Computed values

Cs2ZnP2Se6 (P-1), substitutional iodine on the selenium site (site 1 of 6), 1 of 24 replaced | N12 (remark: doubtful: it includes the strain energy of another functional's geometry) | ΔE_sub: 0.47 eV
PtN2 (Pa-3), substitutional lutetium on the platinum site, 1 of 8 replaced | r2SCAN | ΔE_sub: -2.08 eV
Nb6VPd (I4/mmm), substitutional platinum on the palladium site, 1 of 4 replaced | optB88-vdW (remark: doubtful: it includes the strain energy of another functional's geometry) | ΔE_sub: -0.97 eV
AsO2, substitutional bromine on the oxygen site (site 1 of 3) in a sheet, 1 of 16 replaced | HSE06 (remark: doubtful: it includes the strain energy of another functional's geometry) | ΔE_sub: 1.32 eV
In7P2Sb5 (P1), substitutional tellurium on the antimony site (site 5 of 5), 1 of 10 replaced | TM (remark: doubtful: it includes the strain energy of another functional's geometry) | ΔE_sub: 0.03 eV
CaSeO3 (P21/c), Sb substituting for Se, 1 in 8 | TM (remark: doubtful: it includes the strain energy of another functional's geometry) | ΔE_sub: 0.29 eV
CuAl7 (P4/mmm), substitutional cobalt on the copper site, 1 of 4 replaced | HSE06 (remark: doubtful: it includes the strain energy of another functional's geometry) | ΔE_sub: 0.03 eV
stannite Cu2HgSnS4, substitutional lead on the copper site, 1 of 8 replaced | GAM (remark: doubtful: it includes the strain energy of another functional's geometry) | ΔE_sub: 0.86 eV
HfZr3STe7 (P3m1), Y substituting for Hf, 1 in 4 | rev-vdW-DF2 (remark: doubtful: it includes the strain energy of another functional's geometry) | ΔE_sub: -0.73 eV
ordered Sn0.125Ge0.25Si0.625 (I-42m), substitutional aluminum on the silicon site (next to 4 Si), 1 of 25 replaced | PET-OMAD-S (machine-learned potential) | ΔE_sub: 0.52 eV
CrSnO2 (R-3m), substitutional fluorine on the oxygen site, 1 of 14 replaced | PBEsol | ΔE_sub: 0.13 eV
AuAl (P-6m2), substitutional germanium on the aluminum site, 1 of 12 replaced | HSE06 | ΔE_sub: 1.06 eV
B2 PdIn, substitutional aluminum on the indium site, 1 of 16 replaced | r2SCAN | ΔE_sub: -0.44 eV
BaAu2Sn (R-3m), substitutional cadmium on the gold site, 1 of 16 replaced | r2SCAN | ΔE_sub: 0.44 eV
ZrNb2WN4 (P3m1), substitutional hafnium on the niobium site (site 1 of 2), 1 of 8 replaced | r2SCAN+SOC (remark: doubtful: it includes the strain energy of another functional's geometry) | ΔE_sub: -1.04 eV
NiAs-type PtSn (P63/mmc), As substituting for Sn, 1 in 24 | PET-OMat-S (machine-learned potential) | ΔE_sub: 0.71 eV
C54 TiSi2 (Fddd), Re substituting for Si, 1 in 24 | r2SCAN-L (remark: doubtful: it includes the strain energy of another functional's geometry) | ΔE_sub: 1.32 eV
WN2 (Fd-3m), substitutional molybdenum on the tungsten site, 1 of 8 replaced | r2SCAN (remark: doubtful) | ΔE_sub: 0.60 eV
Ca6Sn2NS (Fm-3m), substitutional strontium on the calcium site, 1 of 18 replaced | PET-OMAD-S (machine-learned potential) | ΔE_sub: 0.31 eV
bcc V, substitutional lutetium impurity, 1 of 32 replaced | MACE-MPA-0 (machine-learned potential) | ΔE_sub: 2.14 eV
IrPtSi (F-43m), substitutional bismuth on the silicon site, 1 of 8 replaced | HSE06 | ΔE_sub: 4.42 eV
LaCN2F (Cmcm), P substituting for N, 1 in 20 | r2SCAN (remark: doubtful: the cell isn't fully relaxed) | ΔE_sub: 3.11 eV
delta-MoN (P63mc), Ag substituting for Mo (site 1 of 2), 1 in 16 | LDA (remark: doubtful: it includes the strain energy of another functional's geometry) | ΔE_sub: 4.56 eV
Cd6S5Se (R3), Ga substituting for Cd (site 1 of 4), 1 in 12 | PBEsol (remark: doubtful) | ΔE_sub: 0.82 eV
LaPdGa2Al4 (P4/mmm), substitutional gold on the palladium site, 1 of 4 replaced | TPSS (remark: doubtful: it includes the strain energy of another functional's geometry) | ΔE_sub: 0.96 eV
ScZrSnC (P-6m2), substitutional nitrogen on the carbon site, 1 of 8 replaced | PET-OMAD-S (machine-learned potential) | ΔE_sub: -2.46 eV
SnGe11 (P-4m2), B substituting for Ge (site 1 of 6), 1 in 44 | r2SCAN+D3(BJ)-ATM (remark: doubtful: it includes the strain energy of another functional's geometry) | ΔE_sub: 1.00 eV
RhIrAl4 (P4/mmm), substitutional ruthenium on the rhodium site, 1 of 4 replaced | vdW-DF2 (remark: doubtful: it includes the strain energy of another functional's geometry) | ΔE_sub: 0.25 eV
BeZn3Te4 (I-42m), substitutional arsenic on the tellurium site, 1 of 16 replaced | PBEsol | ΔE_sub: 1.12 eV
L12 TaRh3 (Pm-3m), Mo substituting for Ta, 1 in 8 | HSE06 | ΔE_sub: 2.13 eV
C15 TiCo2, substitutional indium on the titanium site, 1 of 8 replaced | LDA+SOC (remark: doubtful: it includes the strain energy of another functional's geometry) | ΔE_sub: 1.05 eV
Heusler MnCo2Sn, substitutional platinum on the cobalt site, 1 of 16 replaced | PET-OMat-S (machine-learned potential) | ΔE_sub: -0.35 eV